Calculated properties

| crystal | symmetry | case | theory | remark | result |
|---|---|---|---|---|---|
| aqueous Si-O scission with H2PO4⁻ as the etching species (SiF3-OSi(OH)3 cluster for SiO2) | - | microsolvated by 3 extra waters, 1 mol/L etchant, associative route | r²SCAN-D4/SMD//B3LYP-D4 | this method missed its lab check; no saddle was found, so a constrained structure stands in for it | G(TS1) − G(separated reactants) for Si–O formation at 25 °C -8.2 kJ/mol |
| (2×1)-reconstructed Si(100) surface with each dimer atom capped by a single H | - | etch step F2(g) → F (on a further Si and a further Si) + F (on the site's neighbour Si), with the surface's Si-Si parted (the first reaction of F2 near the Si-Si back bond of (*Si)2(*SiH)SiH; biaxially strained by +2%), 1.23 nm² supercell | RPBE//r²SCAN+rVV10 | not checked against measurements | product energy minus the sum of the isolated reactant energies -4.84 eV |
| gas-phase dissociative ionization e⁻ + BH3(NMe3) → BH3 + NMe3⁺ + 2 e⁻ | - | - | r²SCAN-D4//ωB97X-D3(BJ) | not checked against measurements | thermochemical threshold Eth(0 K) 9.04 eV |
| SiC | P6_3mc, no. 186 | Al_C at a single Shockley stacking fault (1SSF) of type (3,1) on (0001), 4H polytype, Zhdanov notation read towards the Si face, charge state -1, referenced to its bulk cubic site on the lower-energy side of the polar fault | PBEsol on rescaled r²SCAN geometries (VASP) | not checked against measurements; uncertain by about 0.005 eV from the potential step across the fault | E_seg (cubic stacking, 0.9 Å from the fault midplane toward the cation face) -0.087 eV; site energy at 1.6 Å from the fault center toward the anion face (cubic stacking) 0.010 eV |
| Si–H bond-breaking reaction of the model silicon cluster Si(SiH3)2F-H with water in the aqueous phase | - | neat H₂O, associative path, 3 added explicit H₂O | ωB97M-V/C-PCM//B3LYP-D4 | this method missed its lab check | ΔG(separated reactants → reactant complex) at 25 °C 18.6 kJ/mol; Gibbs free energy of the intermediate (adduct) relative to the separated reactants at 25 °C 78.6 kJ/mol; Gibbs free energy of TS2 (Si–H bond cleavage with H transfer) relative to the separated reactants at 25 °C 82.2 kJ/mol; G(product complex) − G(separated reactants) at 25 °C -65.2 kJ/mol |
| c-In2O3 | - | point defect Al_In, In site, CN = 6 (O), d_avg = 2.18 Å, M = 1 μB (q = +1), 0 μB (q = 0), metastable at q = +1 | HISS | - | configuration-coordinate difference ΔQ between the q = +1 and q = 0 equilibrium geometries 3.24 amu^½ Å; max. atomic displacement, +1/0 0.25 angstrom |
| GaF3 (01-12) with one GaF3 unit added | - | reaction Ga(acac)* + F* + Hacac(g) → Ga(acac)2* + HF(g) at the added Ga atom (originally bonded to 6 F), surface unit cell of 2.01 nm² | rev-vdW-DF2//r²SCAN+rVV10 | not checked against measurements; a state may be metastable | reaction energy of the ligand's uptake -0.83 eV |
| gas-phase electron-impact dissociative ionization e + Sn(OH)2 → Sn(OH)⁺ + OH + 2e | - | - | r²SCAN-D4//ωB97X-D3(BJ) | not checked against measurements | thermochemical threshold Eth(0 K) 10.84 eV |
| O vacancy with added 2 H near the interface of amorphous HfO2 on monolayer WSe2 | - | at a depth of 2.0 Å in amorphous HfO2 from interface 1 | TASK | one site in one model; one charge is only metastable; the same calculation in HSE06 missed its lab check | defect level (+2/+1) above the valence band edge of monolayer WSe2 2.30 eV; defect level (+1/0) above the valence band edge of monolayer WSe2 -0.17 eV |
| clean Pt(111) surface | - | reaction Hf(NMe2)4 → Hf(NMe2)3* + NMe2* (Hf(NMe2)4 = tetrakis(dimethylamido)hafnium) at a full inhibitor layer of trimethoxy(propyl)silane (bound by Si(nPr)(OMe)3 → SiC6H15O3* + ½ H2; 1.8 per nm²), 1.67 nm² surface unit cell | r²SCAN+rVV10 | not checked against measurements; an unconfirmed saddle | ETS relative to the separated reactants 0.00 eV; activation energy Ea referenced to the adsorbed state 0.96 eV; ETS(inhibited) − ETS(uninhibited), each at its best site 3.38 eV |
| Nb at the coincidence-site interface formed by Mo(110) and 3C-SiC(111) with Si termination | - | energetically preferred site, 0.84 nm² of interface per solute atom, 6:5 surface cells matched at 19.5°, mismatch strain of 2.3% and 0.2% taken up by SiC | r²SCAN | an idealized interface, with no sites tried inside the SiC | distance between the niobium solute and its closest carbon neighbor 2.53 angstrom; distance between the niobium solute and its closest silicon neighbor 2.61 angstrom; distance between the niobium solute and its closest molybdenum neighbor 2.65 angstrom; Bader charge of solute Nb 0.84 e; Voronoi volume of the Nb solute 17.2 Å³ |
| RuSi | Pm-3m, no. 221 | O interstitial migration | r²SCAN+rVV10 on rescaled r²SCAN geometries | not checked against measurements; reaching this path from the most stable site may cost more | classical energy barrier to three-dimensional migration (no ZPE) 0.55 eV; migration energy Em for three-dimensional diffusion including r2SCAN ZPE 0.56 eV |